Computed values

crystal	symmetry	case	theory	remark	result
CsKTe$_3$	No. 36	-	vdW-DF-cx	-	directionally averaged hole effective mass (harmonic mean) 0.600 m_0
MgCd$_3$Se$_4$	No. 215	bismuth on the selenium site, 1 out of 16	SevenNet-0 (machine-learned potential)	-	substitution energy 1.81 eV
zircon scandium orthovanadate	-	selenium on the oxygen site, 1 out of 24	DFT-LDA	doubtful: it includes the strain energy of another functional's geometry	substitution energy 5.49 eV
YScPd2	P4/mmm	(110) surface, 7.1 Å film	r2SCAN meta-GGA	doubtful	density of states within about 0.2 eV of the Fermi energy 0.563 states/eV per atom
Hf3Ti4N7	R-3m	H substituting for N (site 4 of 4), 14.3% H	r2SCAN meta-GGA	-	a 3.077 Å; c lattice constant 53.05 Å; mean dopant-site bond length (CN = 6) 2.238 Å; relative change in mean atomic volume -0.788 %
In$_4$GaTe$_3$Se$_2$	No. 160	-	HSE06 hybrid DFT	doubtful: it includes the strain energy of another functional's geometry	formation energy per atom -0.36 eV per atom
ZrPdAg	No. 107	(1 1 0) face, slab thickness = 4.9 Å	r²SCAN+SOC	-	γ$_{surf}$ 1.44 J/m^2
Mg$_2$Hg$_2$ZnS$_5$	No. 8	neutral antisite mercury on the sulfur sublattice (next to 1 Hg and 3 Mg), 30-atom supercell	LAK	-	calculated widest gap in the density of states around E$_F$ 1.213 eV; calculated ε(lowest unoccupied) − ε(highest occupied) 1.213 eV
La$_2$Pt$_3$InGe$_4$	No. 115	neutral germanium vacancy (site 3 of 3), 30-atom supercell	r2SCAN meta-GGA	-	mean radial displacement of the defect's first coordination shell (positive outward) -0.159 Å; largest displacement of a host atom 0.669 Å
MgSc$_3$Zn	No. 63	(0 1 0) face, slab thickness = 9.5 Å	r2SCAN meta-GGA	-	work function Φ 3.26 eV
CuBi$_2$S$_4$	No. 12	-	BLYP	-	density of states within about 0.4 eV of the Fermi energy 0.462 states/eV per atom
ScZn$_2$	No. 189	neutral zinc vacancy (next to 6 Sc and 3 Zn), 27-atom supercell	r2SCAN meta-GGA	-	density of states within about 0.4 eV of the Fermi energy 0.567 states/eV per atom
Np2Pt2In	P4/mbm	(100) surface, 3.8 Å film	r2SCAN meta-GGA	-	density of states within about 0.2 eV of the Fermi energy 0.688 states/eV per atom; electron spin polarization in an energy window around E$_F$ 35.66 %; maximum spin magnetic moment on a single atom 4.026 μB
ScHfSn	-	(100) slab, ~8 Å slab cut parallel to the {110} planes of the tetragonal parent structure	DFT (PBEsol)	-	density of states within about 0.2 eV of the Fermi energy 1.007 states/eV per atom
nickel cyanamide	No. 63	neutral antisite carbon on the nitrogen sublattice, 32-atom supercell	r2SCAN meta-GGA	-	maximum spin magnetic moment on a single atom 1.423 μB
pentaniobium trisilicide	No. 193	bismuth on the silicon site, Bi doping level: 16.7%	r2SCAN meta-GGA	-	a 7.674 Å; c lattice constant 5.279 Å; mean dopant-site bond length (CN = 11) 2.935 Å; relative change in mean atomic volume 4.553 %